DFT results

| crystal | space group | case | theory | remark | result |
|---|---|---|---|---|---|
| oxidative reaction of H₂O₂ with the Si–H bond of SiH(GeH₃)₂–H (a molecular model of SiGe) in aqueous medium | - | 1 M etchant plus 3 more explicit water molecules, one-step oxidation channel, not the lowest channel identified | PBE0-D3(BJ)/SMD//B3LYP-D4 | this method missed its lab check; a closed shell was kept, though an open one is lower | Gibbs free energy of activation ΔG‡ at 25 °C for the greatest climb from the reactants or any previously reached minimum 144.1 kJ mol⁻¹ |
| orthorhombic HfO₂ | #29 | diffusion of interstitial helium, path: the lowest for long-range travel along one line, charge 0 | DFT-PBEsol | a rival form or path lies close; not checked against measurements | migration volume ΔV_m = ∂E_m/∂P 3.7 Å³; strain derivative of the migration barrier for biaxial strain in the (001) plane (tensile positive) -159 meV/%; dE_m/dε (uniaxial stress ∥ [100], tensile ε > 0) -67 meV/% |
| polar orthorhombic Hf₀.₅Zr₀.₅O₂ (space group Pca2₁) | - | coherently strained (001) film, -2% biaxial, disorder represented by one Hf₁₆Zr₁₆O₆₄ quasirandom cell, single ferroelectric domain, 1-axis long, 3-axis parallel to the fluorite-referenced polarization | DFT-PBEsol | not checked against measurements | piezoelectric charge constant d33,f of a clamped film, perpendicular to the film plane -2.01 pm/V |
| W(110) (clean surface) | - | C atom (in C3H7Si; bonded to 3 H and C) of reacted Si(nPr)Cl3 (split into C3H7Si (on W) and 3 × Cl (on W)), surface concentration Γ = 0.88 nm⁻² | r2SCAN on r2SCAN+rVV10 geometries | other products may be lower; a charge-transfer final state, so the main line may lie higher | q_Bader(C) with the core hole (hole charge included) -1.11 e; Bader electrons gained by the adsorbate upon core-hole creation (overestimates the charge transfer) 0.62 |
| gaseous SiHClBr2 | - | name: dibromochlorosilane | ωB97X-D3(BJ) | - | zero-point energy E_ZP 0.365 eV; harmonic wavenumber of the lowest-frequency vibration 116 1/cm; highest harmonic frequency 2331 1/cm |
| (0001)-oriented Ru with a (2×2) superstructure of hcp-bound O (one O per four surface Ru atoms) | - | (dimethylamino)trimethylsilane adsorbed, lateral cell area: 1.01 nm² | rev-vdW-DF2//r2SCAN+rVV10 | not checked against measurements | energy change on adsorption of the intact molecule (negative if bound) -0.91 eV |
| amorphous InGaZnO4 | - | 10 O atoms (those within 4 Å of the defect) at an O vacancy (charge 0; the missing O was bonded to 3 In and 1 Zn; nearest metals In at 1.3 Å, In at 2.1 Å, Zn at 2.2 Å, In at 2.9 Å and Ga at 3.0 Å) | DFT (r2SCAN) | not checked against measurements; a learned potential made the glass | mean initial-state chemical shift in O 1s binding energy with respect to the same sites in the defect-free host 0.24 eV |
| the gas-phase dissociative electron attachment e⁻ + CF3OO → CF3 + O2⁻ | - | parent molecule: trifluoromethylperoxyl radical | B2GP-PLYP-D3(BJ)//ωB97X-D3(BJ) | not checked against measurements | thermochemical reaction threshold ΔE(0 K) 1.11 eV |
| a-InZnO (In:Zn = 1:1) | - | O atom (neighbours Zn at 1.96 Å (which has 4 O), In at 2.03 Å (5 O), In at 2.13 Å (5 O); 2.53 Å from the defect) at an O vacancy (charge +2; the missing O was bonded to 4 In; nearest metals In at 2.1 Å, In at 2.3 Å, In at 2.6 Å, In at 2.7 Å and Zn at 3.0 Å) | HSE06 ΔSCF on r2SCAN geometries | not checked against measurements; a learned potential made the glass; includes a lasting rearrangement of the glass; without the cell's charged background, about 0.2 eV higher per unit of positive charge | O 1s BE shift vs. mean O BE of the defect-free film 0.11 eV |
| gaseous BHCl2 | - | 10 Pa in N₂ diluent (100 Pa) | unimolecular rate theory on CCSD(T)//PBE0-D3(BJ) | the same calculation in ωB97M-V missed its lab check on main-group rates | log10(total rate constant/s⁻¹) for single-step unimolecular thermal decomposition at 100 °C -37.3; log10(total rate constant/s⁻¹) for single-step unimolecular thermal decomposition at 200 °C -27.0; log10(total rate constant/s⁻¹) for single-step unimolecular thermal decomposition at 300 °C -20.3; log10(total rate constant/s⁻¹) for single-step unimolecular thermal decomposition at 400 °C -15.6 |
| amorphous Al2O3 with 7.2 OH per nm² | - | reaction PhPO3H2 → C6H6O3P* + H* (by O-H scission; PhPO3H2 = phenylphosphonic acid), 1.11 nm² cell | optB88-vdW//r2SCAN+rVV10 | not checked against measurements; one patch of a glass that a learned potential made; other bonds change too; the slab has a lower form | reaction energy from the separated reactants to the adsorbed products, with the surface annealed -2.49 eV |
| OH-terminated amorphous TiO₂ (4.1 OH nm⁻²) | - | reaction O-H* + Ru(C6H6)(chd) → O-Ru(C6H6)(chd·H)* (Ru(C6H6)(chd) = (benzene)(1,3-cyclohexadiene)ruthenium), 1.46 nm² surface unit cell, gas-phase pressure of 10 Pa | transition-state theory on HSE06-D3(BJ)//r2SCAN+rVV10 | r2SCAN+rVV10 missed its lab check on sticking probabilities; a lower path may exist; one patch of a glass that a learned potential made; the product can fall back, so it assumes a further step that takes 1 s | log10(net TOF / s⁻¹) at 150 °C, without competing reactions 0.6; log10(net TOF / s⁻¹) at 250 °C, without competing reactions -2.0; log10(net TOF / s⁻¹) at 350 °C, without competing reactions -4.2; log10(net TOF / s⁻¹) at 450 °C, without competing reactions -5.8 |
| W + Au system (two neutral atoms in free space) | - | interaction energy as a fraction of the bare internuclear repulsion, lowest state identified | scalar-relativistic r2SCAN | not checked against measurements | φ(r = 1 Å) 0.00370 |
| a-InZnO (In:Zn = 2:1) | - | O atom (bonded to 3 In; 2.57 Å from the defect) at interstitial H (charge -1; as H on metal; nearest metals Zn at 1.6 Å, Zn at 1.7 Å, In at 3.0 Å, Zn at 3.3 Å and In at 3.4 Å) | HSE06 on r2SCAN geometries | such values missed their lab check; a learned potential made the glass; usually not the lowest form at this charge | electric quadrupole coupling constant C_Q of the O-17 nucleus 4.33 MHz |
| atomic N adsorbed on hydroxylated monoclinic ZrO₂(-111), with 4.5 bridging OH per nm² | - | at an adsorbate coverage of 0.75 per square nanometre | r2SCAN+rVV10 | - | net Bader charge of the adsorbate -0.48 e; change in vacuum level on adsorption 0.04 eV; absolute net spin population of the adsorbate from Hirshfeld analysis 0.65 μB |
| the reaction Ru(EtCp)2(g) + SiCl4(g) + H2(g) → RuSi(s) + 2 cyclo[C(CHCH3)CHCHCHCH](g) + 4 HCl(g) | - | - | ωB97M-V with measured sublimation enthalpies and rev-vdW-DF2's formation energy of the solid | this method missed its lab check | enthalpy of reaction at 298 K 4.39 eV |
| 4H-SiC | - | boron substituting for carbon (B_C), 4H polytype, charge +1, spin 1, on the quasi-cubic site of C, about Cs symmetry, nucleus: Si with 3 C at 1.87 to 1.88 Å and 1 B at 2.01 Å, 2.01 Å from the atom with the most spin | PBEsol on HSE06 geometries | the ground state is unsure; the isotropic part lacks core polarization | isotropic hyperfine constant a(²⁹Si) -3.50 MHz; anisotropic part b of the silicon-29 hyperfine interaction (where A∥ = a + 2b) -5.90 MHz |
| Tc + Pd system (two neutral atoms in free space) | - | zero of energy at infinitely separated atoms, lowest electronic state obtained | scalar-relativistic MP2 | not checked against measurements | interaction potential at an internuclear distance of 0.4 Å 5478.0 eV; interaction potential at an internuclear distance of 0.45 Å 3881.8 eV; interaction potential at an internuclear distance of 0.5 Å 2845.4 eV; interaction potential at an internuclear distance of 0.6 Å 1626.7 eV; interaction potential at an internuclear distance of 0.7 Å 953.2 eV; interaction potential at an internuclear distance of 0.8 Å 551.1 eV |
| gaseous HfH4 | - | name: hafnium tetrahydride | ωB97M-V//ωB97X-D3(BJ) | - | H 1s character of the orbital vacated on vertical ionization 68 %; Hf 5d character of the orbital vacated on vertical ionization 27 %; proportion of the orbital losing an electron on vertical ionization that is not described by the free atoms' occupied shells 5 %; rms radius of the orbital vacated by ionization without geometry relaxation 1.9 Å |
| a stack of SiO2 on Si(001) under 1.5% biaxial compression | - | interface 1 | HISS | one small model of the interface; the same calculation in HSE06 missed its lab check | height of the Si valence band maximum above that of amorphous SiO₂ 4.04 eV; conduction band offset (CBO) of amorphous SiO₂ relative to Si, positive if the amorphous SiO₂ CBM is higher 3.27 eV |
| wurtzite Al0.75Sc0.25N with As on 2.08% of the anion sites | - | stress-free, one quasi-random Al36Sc12N47As cell | DFT (r2SCAN) | the same calculation in r2SCAN+rVV10 missed its lab check | thickness coupling coefficient kt² 13.5 % |
| C₂H₂* → 2 CH* on Mo(321) | - | - | harmonic transition-state theory on optB88-vdW//rev-vdW-DF2 | the same calculation in rev-vdW-DF2 missed its lab check on barriers | log10 of the forward rate constant in s⁻¹ at 200 °C 0.2; log10 of the forward rate constant in s⁻¹ at 300 °C 2.5; log10 of the forward rate constant in s⁻¹ at 400 °C 4.2; log₁₀(k_−1/s⁻¹), reverse step, per site with θ = 1 for each reacting adsorbate, T = 300 °C 2.6; log10 of the reaction probability per incident gas molecule at 300 °C 0.0 |
| aqueous-phase ligand substitution [FeF₂(H₂O)₄] + F⁻ → [FeF₃(H₂O)₂]⁻ + 2 H₂O | - | - | ωB97M-V/C-PCM//B3LYP-D4 with no outer waters | the same calculation in ωB97M-V/SMD missed its lab check | base-10 logarithm of the binding constant K at 25 °C 7.3 |
| reaction Ni(CH2CHCH2)(Cp)* → Ni(Cp)* + CH2CHCH2* on Al/Ni-terminated NiAl(110) precovered with 2.1 CH2CHCH2 per nm² | - | simulation cell of 0.94 nm² in the surface plane | harmonic transition-state theory on optB88-vdW//rev-vdW-DF2 | the same calculation in rev-vdW-DF2 missed its lab check on clean surfaces' barriers; DFT didn't follow the whole path; may be too fast, as any rise to the separated fragments isn't counted | log10 of the forward rate constant in s⁻¹ at 200 °C 2.9; log10 of the forward rate constant in s⁻¹ at 300 °C 4.7; log10 of the forward rate constant in s⁻¹ at 400 °C 6.0; log10 of the probability of reaction per impinging gas molecule at 300 °C, provided the layer does not block it -5.2 |